Calculated properties

| compound | space group | method | result |
|---|---|---|---|
| InVO4 (indium vanadate) | Cmcm | r²SCAN | r2SCAN-BTE phonon thermal conductivity at 300 K, maximised over all directions 14.90 W m⁻¹ K⁻¹; κL(isotopically pure)/κL(natural) − 1 (r2SCAN, 300 K) 0.13 % |
| MgPtAu2O4 | P2/m | r²SCAN | r2SCAN-BTE phonon thermal conductivity at 300 K, maximised over all directions 32.63 W m⁻¹ K⁻¹ |
| ordered GaSb0.75P0.25 | P-43m | r²SCAN+rVV10 | r2SCAN-BTE phonon thermal conductivity at 300 K, maximised over all directions 22.63 W m⁻¹ K⁻¹ |
| Sr2Ca2Bi2O | I4/mmm | r²SCAN | r2SCAN-BTE phonon thermal conductivity at 300 K, maximised over all directions 3.32 W m⁻¹ K⁻¹ |